low-cristobalite SiO₂(101) with 4.9 single silanol groups per square nanometre, reaction O-H* + SiMe3(OMe) + H2O → O-SiMe3* + MeOH + H2O (first ligand exchange), A = 1.63 nm² per surface cell / r2SCAN+rVV10 (remark: not checked against measurements) / co-adsorption energy of the two molecules in the initial state, with negative values meaning binding: -1.57 eV / reaction energy from separated reactants to separated products: -0.37 eV / energy of reaction from isolated reactants to isolated products, at the best site identified: -0.45 eV / reaction energy ΔE, separated reactants → adsorbed products (before desorption): -1.56 eV / E(both gaseous products desorbed) − E(both adsorbed): 1.19 eV